Q: What does RPBE//rev-vdW-DF2 give for the reaction RhF6(g) + 3/2 SiH4(g) → Rh(s) + 3/2 SiF4(g) + 3 H2(g) (remark: this method missed its lab check, putting depositions too far uphill)?
A: The electronic reaction energy is -14.30 eV, the reaction free energy with each gas at 1 bar (200 °C) is -15.36 eV, the reaction free energy with each gas at 1 bar (300 °C) is -15.57 eV and the reaction free energy with each gas at 1 bar (400 °C) is -15.79 eV.

Q: What does rev-vdW-DF2 give for the reaction MoBr4(g) + 2 H2O(g) → Mo(s) + O2(g) + 4 HBr(g) (remark: this method missed its lab check, putting depositions too far uphill)?
A: The electronic reaction energy is 5.67 eV, the reaction free energy with each gas at 1 bar (200 °C) is 4.15 eV, the reaction free energy with each gas at 1 bar (300 °C) is 3.92 eV and the reaction free energy with each gas at 1 bar (400 °C) is 3.69 eV.

Q: What does optB88-vdW//rev-vdW-DF2 give for the reaction Ru(EtCp)(dmpd)(g) + 14 (CH3)2NNH2(g) → Ru(s) + 14 CH3NCH2(g) + 14 HCN(g) + 24 H2(g) (dmpd: 2,4-dimethylpentadienyl) (remark: this method missed its lab check, putting depositions too far uphill)?
A: The electronic reaction energy is 24.67 eV, the reaction free energy with each gas at 1 bar (200 °C) is -8.00 eV, the reaction free energy with each gas at 1 bar (300 °C) is -13.36 eV and the reaction free energy with each gas at 1 bar (400 °C) is -18.79 eV.

Q: What does RPBE//rev-vdW-DF2 give for the reaction Ta(N(CH3)2)5(g) + 3/2 [AlCl3]2(g) + 2 H2(g) → Al3Ta(s) + 5 CH3NCH2(g) + 9 HCl(g) (remark: this method missed its lab check, putting depositions too far uphill)?
A: The electronic reaction energy is 13.96 eV, the reaction free energy with each gas at 1 bar (200 °C) is 6.19 eV, the reaction free energy with each gas at 1 bar (300 °C) is 4.76 eV and the reaction free energy with each gas at 1 bar (400 °C) is 3.33 eV.

Task: estimate the RPBE//rev-vdW-DF2 result for the reaction TaBr5(g) + 9/2 SiH3N(CH3)2(g) → TaSi2(s) + 9/2 CH3NCH2(g) + 5/2 SiBr2(g) + 9 H2(g) (remark: this method missed its lab check, putting depositions too far uphill).
Answer: electronic reaction energy 7.37 eV, reaction free energy with each gas at 1 bar (200 °C) -0.25 eV, reaction free energy with each gas at 1 bar (300 °C) -1.59 eV and reaction free energy with each gas at 1 bar (400 °C) -2.95 eV

Task: estimate the rev-vdW-DF2 result for W(C6H6)2(g) + 2 SiHCl3(g) + 2 H2(g) → WSi2(s) + 2 C6H6(g) + 6 HCl(g) (remark: this method missed its lab check, putting depositions too far uphill).
Answer: electronic reaction energy 0.96 eV, reaction free energy with each gas at 1 bar (200 °C) -1.07 eV, reaction free energy with each gas at 1 bar (300 °C) -1.49 eV and reaction free energy with each gas at 1 bar (400 °C) -1.91 eV

Q: What does RPBE//rev-vdW-DF2 give for the reaction Ni(CH2CHCH2)Cp(g) + 4 SiH3Cl(g) → NiSi2(s) + CpH(g) + CH3CHCH2(g) + 2 SiCl2(g) + 5 H2(g) (remark: this method missed its lab check, putting depositions too far uphill)?
A: The electronic reaction energy is 0.51 eV, the reaction free energy with each gas at 1 bar (200 °C) is -1.97 eV, the reaction free energy with each gas at 1 bar (300 °C) is -2.45 eV and the reaction free energy with each gas at 1 bar (400 °C) is -2.94 eV.

Q: What does r2SCAN+rVV10//rev-vdW-DF2 give for the reaction Ti(CH3CH(CH3)O)4(g) + 2 Al(N(CH3)2)3(g) → TiAl2(s) + 4 CH3CHCH2(g) + 2 CH3NCH2(g) + 4 HCN(g) + 4 CO(g) + 13 H2(g) (remark: this method missed its lab check, putting depositions too far uphill)?
A: The electronic reaction energy is 28.31 eV, the reaction free energy with each gas at 1 bar (200 °C) is 8.21 eV, the reaction free energy with each gas at 1 bar (300 °C) is 4.79 eV and the reaction free energy with each gas at 1 bar (400 °C) is 1.36 eV.

Task: estimate the RPBE//rev-vdW-DF2 result for the reaction Ti(N(CH3)2)4(g) + 2 SiH3CH3(g) → TiSi2(s) + 4 CH3NCH2(g) + 4 H2(g) + 2 CH4(g) (remark: this method missed its lab check, putting depositions too far uphill).
Answer: electronic reaction energy 3.33 eV, reaction free energy with each gas at 1 bar (200 °C) -1.56 eV, reaction free energy with each gas at 1 bar (300 °C) -2.45 eV and reaction free energy with each gas at 1 bar (400 °C) -3.34 eV

Task: estimate the rev-vdW-DF2 result for the reaction IrCp(CO)2(g) + 1/2 chd(g) → Ir(s) + 1/2 C6H6(g) + CpH(g) + 2 CO(g) (chd: 1,3-cyclohexadiene) (remark: this method missed its lab check, putting depositions too far uphill).
Answer: electronic reaction energy 1.07 eV, reaction free energy with each gas at 1 bar (200 °C) -0.42 eV, reaction free energy with each gas at 1 bar (300 °C) -0.70 eV and reaction free energy with each gas at 1 bar (400 °C) -0.98 eV

Q: What does RPBE//rev-vdW-DF2 give for the net deposition reaction NbBr5 (g) + 13⁄4 SiH2Cl2 (g) -> NbSi2 (s) + 5⁄4 SiBr4 (g) + 13⁄2 HCl (g) (remark: this method missed its lab check, putting depositions too far uphill)?
A: The electronic reaction energy is 3.17 eV, the reaction free energy with each gas at 1 bar (200 °C) is 1.18 eV, the reaction free energy with each gas at 1 bar (300 °C) is 0.80 eV and the reaction free energy with each gas at 1 bar (400 °C) is 0.41 eV.

Task: estimate the RPBE//rev-vdW-DF2 result for the reaction AlCl3(g) → 1/2 [AlCl3]2(g) (remark: this method missed its lab check, putting depositions too far uphill).
Answer: electronic reaction energy -0.46 eV, reaction free energy with each gas at 1 bar (200 °C) -0.05 eV, reaction free energy with each gas at 1 bar (300 °C) 0.03 eV and reaction free energy with each gas at 1 bar (400 °C) 0.11 eV

Task: estimate the r2SCAN+rVV10//rev-vdW-DF2 result for the reaction 2 MoOCl4(g) + 7/2 SiH3N(CH3)2(g) → MoSi2(s) + MoO2Cl2(g) + 3/2 SiCl4(g) + 7/2 CH3NCH2(g) + 7 H2(g) (remark: this method missed its lab check, putting depositions too far uphill).
Answer: electronic reaction energy -0.04 eV, reaction free energy with each gas at 1 bar (200 °C) -5.10 eV, reaction free energy with each gas at 1 bar (300 °C) -5.98 eV and reaction free energy with each gas at 1 bar (400 °C) -6.87 eV

Q: What does r2SCAN+rVV10//rev-vdW-DF2 give for the reaction 2 Rh(acac)(CO)2(g) + 9 AlH(CH3)2(g) → Rh2Al9(s) + 2 CH3CCC(CH3)O(g) + 8 C2H2(g) + 6 CO(g) + 49/2 H2(g) (acac: acetylacetonate) (remark: this method missed its lab check, putting depositions too far uphill)?
A: The electronic reaction energy is 29.16 eV, the reaction free energy with each gas at 1 bar (200 °C) is 8.88 eV, the reaction free energy with each gas at 1 bar (300 °C) is 5.48 eV and the reaction free energy with each gas at 1 bar (400 °C) is 2.06 eV.

Q: What does RPBE//rev-vdW-DF2 give for the reaction Ti(N(CH3)2)4(g) + 1/2 [AlI3]2(g) + 3/2 H2(g) → TiAl(s) + 2 HN(CH3)2(g) + 2 CH3NCH2(g) + 3 HI(g) (remark: this method missed its lab check, putting depositions too far uphill)?
A: The electronic reaction energy is 5.49 eV, the reaction free energy with each gas at 1 bar (200 °C) is 2.39 eV, the reaction free energy with each gas at 1 bar (300 °C) is 1.80 eV and the reaction free energy with each gas at 1 bar (400 °C) is 1.22 eV.

Task: estimate the optB88-vdW//rev-vdW-DF2 result for the reaction 3 Al(CH3)3(g) + 1/2 [ScCl3]2(g) → Al3Sc(s) + 3 C2H6(g) + 3 CH3Cl(g) (remark: this method missed its lab check, putting depositions too far uphill).
Answer: electronic reaction energy 2.75 eV, reaction free energy with each gas at 1 bar (200 °C) 2.60 eV, reaction free energy with each gas at 1 bar (300 °C) 2.52 eV and reaction free energy with each gas at 1 bar (400 °C) 2.45 eV

Task: estimate the r2SCAN+rVV10//rev-vdW-DF2 result for the reaction 8/3 IrAl(s) + Ir(acac)(CO)2(g) → 4/3 Al2O3(s) + 11/3 Ir(s) + 21/4 C(s) + 7/4 CH4(g) (acac: acetylacetonate) (remark: this method missed its lab check, putting depositions too far uphill).
Answer: electronic reaction energy -12.01 eV, reaction free energy with each gas at 1 bar (200 °C) -11.65 eV, reaction free energy with each gas at 1 bar (300 °C) -11.56 eV and reaction free energy with each gas at 1 bar (400 °C) -11.46 eV

Task: estimate the RPBE//rev-vdW-DF2 result for the reaction 16/3 RuAl(s) + [RuCl2(CO)3]2(g) → 2 Al2O3(s) + 22/3 Ru(s) + 6 C(s) + 2/3 [AlCl3]2(g) (remark: this method missed its lab check, putting depositions too far uphill).
Answer: electronic reaction energy -14.54 eV, reaction free energy with each gas at 1 bar (200 °C) -12.85 eV, reaction free energy with each gas at 1 bar (300 °C) -12.51 eV and reaction free energy with each gas at 1 bar (400 °C) -12.15 eV

Q: What does optB88-vdW//rev-vdW-DF2 give for the reaction Ti(N(CH3)2)2Cl2(g) + 15/4 [AlH(CH3)2]2(g) → Al3Ti(s) + 2 Al(N(CH3)2)(CH3)2(g) + 2 Al(CH3)2Cl(g) + 1/2 AlH2(CH3)(g) + 13/2 CH4(g) (remark: this method missed its lab check, putting depositions too far uphill)?
A: The electronic reaction energy is -1.77 eV, the reaction free energy with each gas at 1 bar (200 °C) is -5.00 eV, the reaction free energy with each gas at 1 bar (300 °C) is -5.73 eV and the reaction free energy with each gas at 1 bar (400 °C) is -6.43 eV.

Task: estimate the r2SCAN+rVV10//rev-vdW-DF2 result for the reaction Ru(EtCp)2(g) + 1/2 [AlH(CH3)2]3(g) → RuAl(s) + 1/2 Al(CH3)3(g) + 2 cyclo[C(CHCH3)CHCHCHCH](g) + H2(g) + 3/2 CH4(g) (remark: this method missed its lab check, putting depositions too far uphill).
Answer: electronic reaction energy 1.05 eV, reaction free energy with each gas at 1 bar (200 °C) -1.65 eV, reaction free energy with each gas at 1 bar (300 °C) -2.15 eV and reaction free energy with each gas at 1 bar (400 °C) -2.65 eV